First-principles data

compound  space group  system  method  computed band gap Eg [eV]
Bi2O2S  Pnnm  at 4 GPa  mBEEF  1.1